Q: What does band alignment in G0W0 (on r2SCAN's bands) give for Zn4B6O12Se(110) (No. 217) (remark: a learned potential puts a cut that couldn't be used 0.18 J/m² lower)?
A: The G0W0 ionization potential is 9.44 eV and the EA (G0W0) is 2.17 eV.

Q: What does DFT (r2SCAN) give for a (331) slab of Pt6CuGa intermetallic (No. 225)?
A: The surface formation energy is 1.8 J/m2.

Task: estimate the the study of a defect (r2SCAN+rVV10, against HSE06's band edges) result for the Cl_i defect in magnesium mercury sulfide (MgHg2S3) (No. 44).
Answer: mid-gap defect formation energy in the most favourable chemical-potential limit 1.25 eV and energy to form the interstitial from its elemental reservoir at a mid-gap Fermi level -0.40 eV

Task: estimate the r2SCAN+U result for lanthanum copper scandium oxide (La15Cu16ScO48) (No. 146).
Answer: rigidity modulus 80 GPa and modulus of elasticity 207 GPa